First-principles data

Compound & Symmetry & System & Method & Remark & Result \\
\hline
discandium carbide (Sc₂C) & P3̄m1, No. 164 & scandium-site cadmium, 1 in every 18 substituted & GGA-PBEsol & - & substitution energy 1.32 eV \\
SnTaNbO₆(010) surface & Cm, No. 8 & thickness t = 5.8 Å & HSE06 hybrid DFT & - & surface energy 0.48 J/m2 \\
SrCaAuO2Cl & P2/m & - & HSE06 hybrid DFT & - & formation energy -2.18 eV/atom \\
Fe₂Pd₉Ni & P4/mmm, No. 123 & neutral nickel vacancy, 48 atoms per supercell, pure elements as reference & r²SCAN+rVV10 & doubtful: it includes the strain energy of another functional's geometry & formation energy 1.09 eV \\
TiSTe & R3̄m, No. 166 & two-dimensional crystal, N = 3 layers & MS-PBEl & - & density of states within about 0.2 eV of the Fermi level 0.387 states/eV per atom \\
CsRbSrSe₂O₈ & R3m, No. 160 & - & GGA-PBEsol & - & volume 16.9 Å³/atom \\
MnNiSn & F-43m & (110) surface, 4.1 Å film & PBEsol+SOC & - & magnetic moment 1.39 μB/atom \\
PdAg₄Sn & - & (100) surface slab, around 9 Å in thickness, indices relative to the ordered structure's axes & r2SCAN meta-GGA & doubtful & density of states within about 0.2 eV of the Fermi level 0.216 states/eV per atom \\
La₂LuScO₆ & P3m1, No. 156 & - & GGA-PBEsol & doubtful: the cell is unstable against strain in DFT & elastic constant C11 208.6 GPa; elastic constant C12 156.7 GPa; elastic constant C13 86.24 GPa; elastic constant C33 148.9 GPa; elastic constant C44 66.89 GPa \\
Sr₂Pt₄AlGe₃ & P4̄m2, No. 115 & neutral germanium vacancy (5-fold site), 30 atoms per supercell, pure elements as reference & r²SCAN+D3(BJ)+SOC & doubtful: it includes the strain energy of another functional's geometry & formation energy 2.11 eV \\
TiVFeCo & F4̄3m, No. 216 & - & BEEF-vdW & - & magnetic moment 0.45 μB/atom \\
Zr3Pt3ZnGa2 & Amm2 & - & PET-MAD-S 1.6 (machine-learned potential) & - & elastic Debye temperature 293.6 K \\
Au₂Ag₈In(001) surface & C2/m, No. 12 & thickness t = 6.2 Å & HSE06 hybrid DFT & - & computed band gap 0.00 eV \\
double perovskite MgLa₂GeO₆ & - & - & r²SCANh & - & computed widest gap near the Fermi level 5.798 eV; computed gap between filled and empty levels 5.798 eV \\
ordered Mg₀.₆Hg₀.₄Se(100) surface & I4̄m2, No. 119 & thickness t = 4.3 Å & BLYP+D3(BJ) & - & electron affinity 3.50 eV \\
Li₂NiIn & F4̄3m, No. 216 & lithium-site gold (next to 4 Li and 4 Ni), 1 in every 16 substituted & GGA-PBEsol & - & substitution energy -0.62 eV \\